Q: What does PBE give for orthorhombic CsAuCuCl₃ (#40)?
A: The formation energy is -0.87 eV/atom.

Task: estimate the PET-OMAD-S (machine-learned potential) result for monoclinic InAlN₂ (#8).
Answer: formation energy -0.69 eV/atom

Task: estimate the PBE result for rhombohedral Hg₅STe₄ (#160).
Answer: formation energy -0.14 eV/atom

Task: estimate the PBE result for rhombohedral PtAgCu₂ (#166).
Answer: formation energy -0.03 eV/atom

Experimentally, NaBi (P4/mmm) has a formation enthalpy of -15.6 kcal/mol (298 K).
Task: estimate the SCAN result for tetragonal NaBi (#123).
Answer: formation energy -0.37 eV/atom

Task: estimate the MACE-MPA-0 (machine-learned potential) result for tetragonal Ge₂Sn₂SeTe₃ (#123).
Answer: formation energy -0.20 eV/atom

Experiment gives SnO2 (tetragonal, P42/mnm) a formation enthalpy of -580.7 kJ/mol (298 K).
Q: What does r²SCAN+D3(BJ) give for hexagonal SnO₂ (#194) (remark: doubtful: it includes the strain energy of another functional's geometry)?
A: The formation energy is -1.37 eV/atom.

Task: estimate the r2SCAN result for K5AuSb2 (R-3m) (remark: doubtful: it includes the strain energy of another functional's geometry).
Answer: formation energy -0.60 eV/atom